Crystal & Case & Method & Remark & Chemical shift ΔEb of the fluorine 1s binding energy relative to fluorine bonded to hydrogen in HF vapour [eV] \\
\hline
amorphous HfO2 with 6.7 F per nm² & F atom (bonded to H, and to Hf of the surface; donating an H bond to F) of intact adsorbed HF, coverage 0.84 per nm² & PBEsol ΔSCF on r2SCAN+rVV10 geometries & not checked against measurements; one small patch, and a learned potential made the glass; the surface is metastable, as it has a lower form; at best metastable, as a reacted form is lower; a bond of the surface opens & -1.53 \\